Task: estimate the HSE result for the (100) face of Co5IrNi (I4mm, No. 107) (5.1-Å-thick slab) (remark: doubtful: the cells may differ in a second way, such as a distortion that only some of them made, so their differences needn't come from the stated change).
Answer: largest atomic spin magnetic moment 2.283 μ_B

Task: estimate the AK13 result for Ag2GeMnS4 (I-4, No. 82).
Answer: largest atomic spin magnetic moment 4.435 μ_B

Task: estimate the GGA-PBEsol result for the (110) face of Co4In5Ni (P4/mmm, No. 123) (8.7-Å-thick slab) (remark: doubtful).
Answer: largest atomic spin magnetic moment 0.743 μ_B

Task: estimate the r²SCAN+rVV10 result for substitutional Rh on the Ti site in anatase titania (I41/amd, No. 141) (1 out of 10) (remark: doubtful: the run may have ended in a false, metastable or unconverged electronic or spin state).
Answer: largest atomic spin magnetic moment 0.551 μ_B